{"formula": "BeCdZnTe3", "sg": "P3m1, no. 156", "case": "(11-20) surface plane, 8.5 Å film", "xc": "HSE12", "electron affinity χ [eV]": 3.0}
{"formula": "CaLaCuTe3", "sg": "P2_1/m, no. 11", "case": "(010) surface plane, 8.6 Å film", "xc": "hybrid DFT (HSE06)", "electron affinity χ [eV]": 3.1}
{"formula": "Tl2O2ClBr", "sg": "Pmm2", "case": "sheet, 3 layers", "xc": "r2SCAN+D3(BJ)", "remark": "doubtful", "electron affinity χ [eV]": 7.1}
{"formula": "Te2As2S", "sg": "R-3m", "case": "sheet, 1 layer", "xc": "r2SCAN+D3(BJ)", "electron affinity χ [eV]": 3.9}
{"formula": "Ga4SiO8", "sg": "C2/m, no. 12", "case": "(110) surface plane, 8.5 Å film", "xc": "TM", "electron affinity χ [eV]": 5.0}
{"formula": "GeSb2Te4", "sg": "R3m, no. 160", "case": "atomically thin sheet, 1 layer", "xc": "DFT (LDA)", "remark": "doubtful", "electron affinity χ [eV]": 4.9}
{"formula": "In2GeS", "sg": "I-42d, no. 122", "case": "(110) surface plane, 6.3 Å film", "xc": "WC", "electron affinity χ [eV]": 4.2}
{"formula": "GaBP2", "sg": "P3m1, no. 156", "case": "(11-20) surface plane, 8.7 Å film", "xc": "DFT (LDA)", "electron affinity χ [eV]": 4.6}